SiAs2CSe5 (P3m1), on the lattice of GeAs2CSe5 / rev-vdW-DF2 (remark: doubtful) / D(E) averaged from about 0.2 eV below to about 0.2 eV above EF 0.278 states/eV per atom
Y₂RhZn (P4/mmm, #123), +3% biaxial strain in the (001) plane, other dimensions held / DFT-PBEsol / D(E) averaged from about 0.2 eV below to about 0.2 eV above EF 0.763 states/eV per atom
WSbI (P-6m2, #187) / rev-vdW-DF2 / D(E) averaged from about 0.2 eV below to about 0.2 eV above EF 0.932 states/eV per atom
Fe₄CoMn₂Ni (R3m, #160) / DFT (LDA) / D(E) averaged from about 0.2 eV below to about 0.2 eV above EF 1.633 states/eV per atom / spin polarization near the Fermi level 10.69 % / highest spin magnetic moment among all atomic sites 2.063 Bohr magnetons
PbC₇ (P-6m2, #187) / GFN1-xTB (tight binding) (remark: doubtful: it relaxed to a cell whose proportions differ from the given one's by over 8%) / D(E) averaged from about 0.2 eV below to about 0.2 eV above EF 0.152 states/eV per atom
TaNb4C5 (Amm2), on the lattice of TaNb4N5 / DFT-r2SCAN / D(E) averaged from about 0.2 eV below to about 0.2 eV above EF 0.702 states/eV per atom
TaNbNi₆ (Pmm2, #25) / DFT-PBE / D(E) averaged from about 0.2 eV below to about 0.2 eV above EF 0.648 states/eV per atom
LaRhPb₃ (I4mm, #107) / DFT-PBE / D(E) averaged from about 0.2 eV below to about 0.2 eV above EF 0.374 states/eV per atom
Si₂CGe (P-4m2, #115), -3% uniaxial strain along [100] / DFT-PBEsol / D(E) averaged from about 0.2 eV below to about 0.2 eV above EF 0.173 states/eV per atom / Fermi velocity averaged over the Fermi surface 7.358 10⁵ m/s
AlBNSb (Pmm2, #25), at 1.5 GPa / DFT (LDA) / D(E) averaged from about 0.2 eV below to about 0.2 eV above EF 0.238 states/eV per atom
PbWS₃Se (P3m1, #156), at 3 GPa / rev-vdW-DF2 / D(E) averaged from about 0.2 eV below to about 0.2 eV above EF 0.616 states/eV per atom
BaPd₂PAs (P4mm, #99) / DFT-PBE / D(E) averaged from about 0.2 eV below to about 0.2 eV above EF 0.367 states/eV per atom
LiSc (Pm-3m, #221) / DFT-PBE / D(E) averaged from about 0.2 eV below to about 0.2 eV above EF 1.426 states/eV per atom / Fermi velocity averaged over the Fermi surface 2.476 10⁵ m/s
MoNiCu (P3m1) / DFT-PBE / D(E) averaged from about 0.2 eV below to about 0.2 eV above EF 1.133 states/eV per atom / Fermi velocity averaged over the Fermi surface 3.728 10⁵ m/s
antiperovskite Sc3InC (Pm-3m) / SCAN (remark: doubtful) / D(E) averaged from about 0.2 eV below to about 0.2 eV above EF 0.104 states/eV per atom
HfVSe₂Te₂, nanosheet, on the lattice of HfTaSe2Te2 / DFT-PBEsol / D(E) averaged from about 0.2 eV below to about 0.2 eV above EF 0.512 states/eV per atom / spin polarization near the Fermi level 67.85 % / highest spin magnetic moment among all atomic sites 1.377 Bohr magnetons
InFeO3 (R3c), no spin / WC / D(E) averaged from about 0.2 eV below to about 0.2 eV above EF 1.178 states/eV per atom
LiAg₂Al (Fm-3m, #225) / DFT-PBE / D(E) averaged from about 0.2 eV below to about 0.2 eV above EF 0.268 states/eV per atom / Fermi velocity averaged over the Fermi surface 12.23 10⁵ m/s
Si4Ge5C (R3m) / DFT-r2SCAN / D(E) averaged from about 0.2 eV below to about 0.2 eV above EF 0.048 states/eV per atom
Ta₂W₃CN₄ (Amm2, #38), +0.5% uniaxial strain along [001] / DFT-PBEsol / D(E) averaged from about 0.2 eV below to about 0.2 eV above EF 0.328 states/eV per atom / strain energy Es 0.480 meV/atom / uniaxial tensile stress (negative in compression) 2.997 GPa
AgCu2Sn (Fm-3m), +4.5% biaxial strain in the (111) plane, other dimensions held / LDA (VWN) / D(E) averaged from about 0.2 eV below to about 0.2 eV above EF 0.254 states/eV per atom / Fermi velocity averaged over the Fermi surface 10.16 10⁵ m/s
YFe₅ (P6/mmm, #191) / DFT-r2SCAN / D(E) averaged from about 0.2 eV below to about 0.2 eV above EF 0.677 states/eV per atom / spin polarization near the Fermi level -36.85 % / highest spin magnetic moment among all atomic sites 2.545 Bohr magnetons
Sn2SeTe3 (Pm), on the lattice of Pt2SeTe3 / DFT-r2SCAN / D(E) averaged from about 0.2 eV below to about 0.2 eV above EF 0.414 states/eV per atom
HgCaSTe (P4/mmm, #123), at 1.5 GPa / DFT-PBE (remark: doubtful: the average over energy may be far from the value at the Fermi level itself, and can even change the other way) / D(E) averaged from about 0.2 eV below to about 0.2 eV above EF 0.175 states/eV per atom